With r2SCAN+rVV10, we obtain for Sn3NiPd2La3 (space group P31m, No. 157) a density of states within about 0.4 eV of the Fermi energy of 0.359 states/eV per atom.